We ran r2SCAN with HSE06 band edges on AlSn on a-HfO2 (remark: a learned potential made the glass; doubtful) and found that its EF − Ev at the interface is 4.29 eV. When AuBi on a-SiO2 is calculated with r2SCAN with HSE06 band edges (remark: a learned potential made the glass; doubtful), the EF − Ev at the interface is 5.22 eV. We ran r2SCAN with HSE06 band edges on Zr on amorphous SiO2 (remark: a learned potential made the glass; doubtful) and found that its EF − Ev at the interface is 5.54 eV. We ran r2SCAN with hybrid band edges on the a-Si0.8P0.2O2.1/4H-SiC insulator-semiconductor interface (remark: a learned potential made the glass) and found that its valence-band offset ΔEv (barrier for holes) is 2.48 eV. We ran r2SCAN+rVV10 with HSE06 band edges on Fm-3m YSb(100) on Fm-3m PbS(100) (remark: this method failed a lab check: a barrier's change between two metals on one substrate) and found that its EF − Ev at the interface is 0.920 eV. We ran r2SCAN+rVV10 with HSE06 band edges on Pm-3m ScPt3(110) on I4mm Pb2ZrTiO6(100) [perovskite (110)], fit 3 (remark: this method failed a lab check: a barrier's change between two metals on one substrate) and found that its EF − Ev at the interface is 1.98 eV. We ran r2SCAN with HSE06 band edges on La3Hf on a-HfO2 (remark: a learned potential made the glass; doubtful) and found that its EF − Ev at the interface is 4.54 eV. When monolayer Bi2Se3 on TiSe2 is calculated with r2SCAN+rVV10 with HSE06 band edges (remark: this method failed a lab check: a barrier's change between two contacts, against spectra), the EF − Ev at the interface is 0.922 eV. We ran r2SCAN with HSE06 band edges on NbNi on a-ZrO2 (remark: a learned potential made the glass; doubtful) and found that its EF − Ev at the interface is 3.90 eV. When Zr3Cd on a-SiO2 is calculated with r2SCAN with HSE06 band edges (remark: a learned potential made the glass; doubtful), the EF − Ev at the interface is 5.61 eV. We ran r2SCAN+rVV10 with HSE06 band edges on the CoPt(100)/InSb(110) contact (remark: this method failed a lab check: a barrier's change between two metals on one substrate) and found that its EF − Ev at the interface is 0.283 eV. When CoCu on a-ZrO2 is calculated with r2SCAN with HSE06 band edges (remark: a learned potential made the glass; doubtful), the EF − Ev at the interface is 3.69 eV. We ran r2SCAN with hybrid band edges on the a-Al0.5B0.5O0.6N0.6/GaN insulator-semiconductor interface (remark: a learned potential made the glass) and found that its valence-band offset ΔEv (barrier for holes) is -0.238 eV. We ran r2SCAN with HSE06 band edges on Ir3Ta on a-SiO2 (remark: a learned potential made the glass; doubtful) and found that its EF − Ev at the interface is 4.49 eV. We ran r2SCAN with HSE06 band edges on CuMo on amorphous ZrO2 (remark: a learned potential made the glass; doubtful) and found that its EF − Ev at the interface is 3.91 eV. When YZr on a-SiO2 is calculated with r2SCAN with HSE06 band edges (remark: a learned potential made the glass; doubtful), the EF − Ev at the interface is 6.10 eV. We ran r2SCAN with HSE06 band edges on CuZr on a-ZrO2 (remark: a learned potential made the glass; doubtful) and found that its EF − Ev at the interface is 4.10 eV. We ran r2SCAN with HSE06 band edges on NbRe on amorphous Al2O3 (remark: a learned potential made the glass; doubtful) and found that its EF − Ev at the interface is 4.51 eV. When the a-La0.7Al0.3O1.5/GaN insulator-semiconductor interface is calculated with r2SCAN with hybrid band edges (remark: a learned potential made the glass), the valence-band offset ΔEv (barrier for holes) is 0.639 eV. When the a-AlTaO4/4H-SiC insulator-semiconductor interface is calculated with r2SCAN with hybrid band edges (remark: a learned potential made the glass), the valence-band offset ΔEv (barrier for holes) is 2.71 eV. We ran r2SCAN with hybrid band edges on the a-Hf0.6Mg0.4O1.6/4H-SiC insulator-semiconductor interface (remark: a learned potential made the glass) and found that its valence-band offset ΔEv (barrier for holes) is 2.30 eV. We ran r2SCAN+rVV10 with HSE06 band edges on the Cr3C2(001)/Bi2OS2(001) contact (remark: this method failed a lab check: a barrier's change between two metals on one substrate) and found that its EF − Ev at the interface is 1.44 eV. We ran r2SCAN with HSE06 band edges on Ba3Ti on a-ZrO2 (remark: a learned potential made the glass; doubtful) and found that its EF − Ev at the interface is 4.38 eV. We ran r2SCAN with hybrid band edges on amorphous La0.8Ti0.2O1.6 on GaN (remark: a learned potential made the glass) and found that its valence-band offset ΔEv (barrier for holes) is 0.466 eV. When Sb3V on a-SiO2 is calculated with r2SCAN with HSE06 band edges (remark: a learned potential made the glass; doubtful), the EF − Ev at the interface is 4.84 eV. We ran r2SCAN+rVV10 with HSE06 band edges on Fm-3m Ag(100) on I4mm Pb2ZrTiO6(110) [perovskite (100)] (remark: this method failed a lab check: a barrier's change between two metals on one substrate) and found that its EF − Ev at the interface is 2.69 eV. When P63/mmc ZrNi3(10-10) on R-3m Bi2Se3(0001) is calculated with r2SCAN+rVV10 with HSE06 band edges (remark: this method failed a lab check: a barrier's change between two metals on one substrate), the EF − Ev at the interface is 0.640 eV. We ran r2SCAN with HSE06 band edges on Cr3Ta on a-ZrO2 (remark: a learned potential made the glass; doubtful) and found that its EF − Ev at the interface is 3.87 eV. We ran r2SCAN with HSE06 band edges on IrNb on a-SiO2 (remark: a learned potential made the glass; doubtful) and found that its EF − Ev at the interface is 5.24 eV. When Rh3Al on a-ZrO2 is calculated with r2SCAN with HSE06 band edges (remark: a learned potential made the glass; doubtful), the EF − Ev at the interface is 3.48 eV. When La3Ti on a-Al2O3 is calculated with r2SCAN with HSE06 band edges (remark: a learned potential made the glass; doubtful), the EF − Ev at the interface is 4.95 eV. When ML Bi2Te3 supported on PtTe is calculated with r2SCAN+rVV10 with HSE06 band edges (remark: this method failed a lab check: a barrier's change between two contacts, against spectra), the EF − Ev at the interface is 0.932 eV.